Calculated properties

r2SCAN gives Mg in the core of the Σ13 (431)[1̄11] STGB in FCC Cu (substituting for Cu, 3.07 solute atoms per nm²) a nearest-neighbor Mg-Cu distance (shortest) of 2.60 Å, a Bader charge on the magnesium solute of 1.59 e and an increase in normal expansion over the pure, solute-free grain boundary of 0.13 Å.